DFT results

Si dangling bond (backed by two O and one Si) with added NH2 near the interface of SiO2 on Si0.75Ge0.25(110) strained to Si, depth in a-SiO<sub>2</sub> = 1.4 Å, relative to interface 1 by r²SCAN (remark: one site in one model; the site was built around H, so may be tight; a lower structure may be missing; not checked against measurements) => dissociation energy into the defect plus a free NH<sub>2</sub> radical (positive if bound), charge 0 conserved 4.40 eV, NH<sub>2</sub> removal energy to a free NH<sub>2</sub> radical with E<sub>F</sub> at the Si<sub>0.75</sub>Ge<sub>0.25</sub> valence-band maximum 4.35 eV, energy released on binding a free NH<sub>2</sub> radical, Fermi level at the middle of the Si<sub>0.75</sub>Ge<sub>0.25</sub> band gap 4.40 eV, NH<sub>2</sub> removal energy to a free NH<sub>2</sub> radical with E<sub>F</sub> at the Si<sub>0.75</sub>Ge<sub>0.25</sub> conduction-band minimum 4.40 eV
Si4O5N2 on Si(001), Si dangling bond (backed by three Si, a centre of the Pb family) with added NH2 near the interface, 0.9 Å into the Si from interface 1 by HSE (remark: one site in one model; the site was built around H, so may be tight; a lower structure may be missing; not checked against measurements) => dissociation energy into the defect plus a free NH<sub>2</sub> radical (positive if bound), charge 0 conserved 2.42 eV, ΔE<sub>b</sub> (positive if bound) relative to a free NH<sub>2</sub> radical for E<sub>F</sub> = E<sub>VBM</sub>(Si) 2.42 eV, E<sub>bind</sub> (gas-phase NH<sub>2</sub> radical reference, >0 = bound), E<sub>F</sub> at midgap of Si 2.42 eV, energy to remove the bound NH<sub>2</sub> as a free radical, with E<sub>F</sub> at the CBM of Si 2.38 eV